Calculated properties

When Ge2As2Te5 (P-3m1) is measured, the density is 6.3 g/cm³ (trigonal, X-ray density).
Q: What does r²SCAN+rVV10 give for Ge2As2Te5 [P-3m1]?
A: The rigidity modulus is 29.0 GPa, the modulus of elasticity is 69.8 GPa, the negative ratio of transverse to axial strain is 0.21, the D_calc is 6.31 g/cc, the hydrostatic bulk modulus is 36.4 GPa and the universal anisotropy factor A_U is 1.6.

Q: What does r2SCAN give for rhombohedral Sc₂Cd₂C [R3̄m]?
A: The reflectivity (450 nm) is 62 %, the reflectivity (550 nm) is 62 %, the reflectivity (633 nm) is 62 % and the reflectivity (650 nm) is 62 %.

Task: estimate the r2SCAN result for monoclinic Ca₂FeGe₂ [C2/m].
Answer: D(E_F) 0.16 per eV per atom

Q: What does r2SCAN give for monoclinic Na₂US₃ [C2/m]?
A: The calculated E_gap is 0.00 eV.

Q: What does r2SCAN give for orthorhombic Cm₂Tl₃Pb₃ [Pmmm]?
A: The per-atom curium 6d orbital population (occupied states) is 2.2, the occupied Cm 6d band center relative to the Fermi level is -2.62 eV, the per-atom curium 5f orbital population (occupied states) is 7.1, the occupied Cm 5f band center relative to the Fermi level is -4.12 eV, the n(Tl 6s) per atom summed over filled states is 1.4 and the barycentre of the filled part of the Tl 6s band referenced to the Fermi energy is -6.13 eV.

Q: What does r²SCAN+U give for Ca2HoUO6 [R3]?
A: The separation of the two highest valence bands in the VBM spin channel is 1.36 eV and the energy distance to the opposite-spin VBM is 1.27 eV.

Task: estimate the HSE06 result for monoclinic KTlMn₂Cl₆ [C2/c].
Answer: calculated E_gap 5.41 eV

Q: What does r2SCAN give for tetragonal MgAu₆Bi [P4/mmm]?
A: The closest Au–Au contact distance is 2.88 Å, the Mg–Au nearest-neighbor distance is 2.88 Å and the Au–Bi nearest-neighbor distance is 2.93 Å.